Computed values

Within r2SCAN+rVV10, ordered Cd0.25Zn0.75Se [C2] is found to have a theoretical density of 5.45 g cm⁻³, an energy above the lowest-energy combination of other phases of 5 meV atom⁻¹ and a cohesive energy (E_coh) of 2.95 eV per atom.
Within r2SCAN+U, MgMnVF6 [P42nm] (temperature: 300) is found to have a 4-phonon to total scattering rate ratio τ_4ph⁻¹/τ_tot⁻¹ for heat-carrying modes (phonon BTE, r2SCAN+U, 300 K) of 10.7 % and a MFP above which phonons contribute half of κL at 300 K from the Boltzmann transport equation with r²SCAN+U of 23.2 nm.
Within r²SCAN, BaLa5In2 [P4/mmm] (spin-orbit: if heavy) is found to have a logarithmic moment ω_log of the Eliashberg spectral function at the r2SCAN level, after any spin-orbit correction of 4.0 meV, a clean-limit London penetration depth (r2SCAN, with any spin-orbit correction) of 129 nm, a clean-limit coherence length (r2SCAN, with any SOC correction) of 6 nm, a r2SCAN Fermi-surface spread of the superconducting gap Δk, including any spin-orbit correction of 30 % and a r2SCAN λ⟨ω²⟩ with spin-orbit correction where applied of 92 meV².
PdBiPr4Se3 [Amm2] was studied in r2SCAN+rVV10, where its bandwidth of hyperbolic dispersion equals 0.00 eV, its chroma equals 2, its L* equals 63, its red–green coordinate a* equals 1, its b* (yellowness/blueness) equals -2 and its lowest plasma energy Ep over electric-field directions equals 2.76 eV.
Sr6Ge3N4 [Ccce] was studied in GGA-PBEsol, where its volume equals 23.2 Å³/atom.
Within r2SCAN+U, Pd3NiO6 [R3] is found to have a magnetization M of 0.00 μB/atom.
Zr2B2C [P63/mmc] was studied in r²SCAN, where its E_form equals -1.00 eV per atom.
HfZnN2 [R-3m] was studied in r²SCAN, where its volume equals 13.8 Å³/atom.
Al2B3 [R-3m] was studied in LDA, where its E_form equals -0.04 eV per atom.
CsCuHfSe3 [Cmcm] was studied in HSEsol, where its E_form equals -1.32 eV per atom.
Within HSE06+D3, rock salt lead monotelluride is found to have a magnetization M of 0.00 μB/atom.
AlTlO3 [Pnma] was studied in r²SCAN, where its volume equals 10.3 Å³/atom.